{"compound": "C₂₆H₂₀N₂O₈", "space_group": "P-1", "method": "HSE06", "computed direct gap Eg^dir [eV]": 3.71, "computed SOC-corrected band gap [eV]": 3.69}
{"compound": "Mg₃Se₄Sn", "space_group": "I-42m", "method": "HSE06", "computed direct gap Eg^dir [eV]": 2.34, "computed SOC-corrected band gap [eV]": 1.55, "computed smallest same-k valence-to-conduction gap with SOC [eV]": 2.28}
{"compound": "Cs₂IrNiO₆", "space_group": "P-3m1", "method": "HSE06", "computed direct gap Eg^dir [eV]": 2.20}
{"compound": "Sr3AcSb2N", "space_group": "Immm", "method": "HSE06", "computed direct gap Eg^dir [eV]": 1.08, "computed SOC-corrected band gap [eV]": 0.92, "computed smallest same-k valence-to-conduction gap with SOC [eV]": 1.05}
{"compound": "CaF₆Ru", "space_group": "R-3", "method": "r²SCAN", "computed direct gap Eg^dir [eV]": 0.69}
{"compound": "AuBr₄Cs₂", "space_group": "P4/mmm", "method": "HSE06", "computed direct gap Eg^dir [eV]": 1.45, "computed SOC-corrected band gap [eV]": 1.39}
{"compound": "NaCuP2O7", "space_group": "Cc", "method": "HSE06", "computed direct gap Eg^dir [eV]": 2.27, "computed SOC-corrected band gap [eV]": 2.19}
{"compound": "C18H22N4O4", "space_group": "P-1", "method": "HSE06", "computed direct gap Eg^dir [eV]": 3.21, "computed SOC-corrected band gap [eV]": 3.20}
{"compound": "FrZnCmTe₃", "space_group": "Cmcm", "method": "HSE06", "computed direct gap Eg^dir [eV]": 2.16, "computed SOC-corrected band gap [eV]": 1.89}
{"compound": "AgBr₈CsIn₂", "space_group": "P-3", "method": "HSE06", "computed direct gap Eg^dir [eV]": 3.21, "computed SOC-corrected band gap [eV]": 3.15}
{"compound": "H₇Sr₃Tc", "space_group": "P6₃/mmc", "method": "HSE06", "computed direct gap Eg^dir [eV]": 2.07, "computed SOC-corrected band gap [eV]": 1.93}
{"compound": "Cs₂GdS₄Sc", "space_group": "P-3m1", "method": "HSE06", "computed direct gap Eg^dir [eV]": 2.87}